Simulation summary

- V5Ir [Cmmm], +3% biaxial strain in the (100) plane, other dimensions held: DFT (r2SCAN) average nearest-neighbor distance ⟨dNN⟩ 2.619 Å, shortest V–neighbor distance in the first coordination shell 2.612 Å, distance from V to its farthest first-shell neighbor 3.066 Å
- MgSc2SiS6 [R-3]: DFT (PBEsol) elastic constant C13 46.08 GPa, elastic constant C33 129.6 GPa, elastic constant C44 34.12 GPa, isotropic Poisson ratio (VRH) 0.289, isotropic aggregate VP 6.158 km/s, polycrystalline transverse sound velocity 3.354 km/s
- C6H6S6 [P21/c], +2.4% uniaxial strain along [010]: r2SCANh theoretical energy band gap 3.40 eV
- LaYbH2O4 [Pm], -1.6% biaxial strain in the (100) plane: RS-DDH (remark: 4f levels left out) theoretical energy band gap 6.27 eV